DFT results

DFT (PBEsol) gives trigonal BaTiTe3 [P3m1] a frequency of the lowest Γ-point optical mode (negative values denote imaginary frequencies) of 62.33 cm^-1.

MACE-MPA-0+D3(BJ) (machine-learned potential) gives ZnAl2GeO6 [P-3m1] an E_f of -2.34 eV per atom.

r2SCAN meta-GGA gives tetragonal MoZrCN [P4mm] a real refractive index (589 nm) of 2.644, a real refractive index (193 nm) of 2.196 and a 193 nm extinction coefficient of 1.978.

DFT (PBEsol) gives rhombohedral CuNbSe3 [R-3] an electronic density of states near the Fermi level (within about 0.2 eV) of 0.406 states/eV per atom.

Experimentally, Mn3Ga (tetragonal DO22, I4/mmm) at ambient pressure has a band gap of 0 eV (a metal, no gap). HSE06 hybrid DFT predicts that cubic Heusler Mn3Ga (pressurized to 6 GPa) has a calculated E_g of 0.00 eV.

rev-vdW-DF2 gives monoclinic C30H10F6N2O4S2 [P21/c] (pressurized to 2 GPa) a calculated smallest direct gap of 0.644 eV.

PBEsol+SOC gives orthorhombic SrCa2Sn4 [Immm] an electronic density of states near the Fermi level (within about 0.2 eV) of 0.467 states/eV per atom.

HSE06 hybrid DFT gives orthorhombic K2SiAsP [Ima2] (ε_[001] = -0.8%, uniaxial) an average volume per atom of 28.5 Å3/atom.

r2SCAN meta-GGA predicts that tetragonal YZr4O10 [I4/m] (under +4.5% shear between [110] and [001]) has a mean NN distance of 2.189 angstrom, a shortest Zr–neighbor distance in the first coordination shell of 2.169 angstrom and a maximum first-shell bond length around zirconium of 2.275 angstrom.

MS0 gives Ti3Co2PdSi3 [Amm2] a calculated E_g of 0.00 eV.

HSE06 hybrid DFT gives tetragonal ScPt5As [P4/mmm] a bulk modulus K of 213 GPa.

WC gives Mo3CrN4 [R-3m] a spin polarization near the Fermi level of 25.40 %.

r2SCAN+D3(BJ) predicts that trigonal ordered NbWS3.5Se0.5 [P3m1] has an E_f of -1.06 eV per atom.

SevenNet-0 (machine-learned potential) gives Mn2CoMg [F-43m] (remark: not the ground state) an average volume per atom of 13.5 Å3/atom.

rVV10 predicts that monoclinic Pb2H6Zn [P21/c] has a conduction-band effective mass of 0.34 m₀.

Stillinger-Weber (force field) predicts that Hg3Zn5S6Te2 [P3m1] has a frequency of the lowest Γ-point optical mode (negative values denote imaginary frequencies) of 24.23 cm^-1.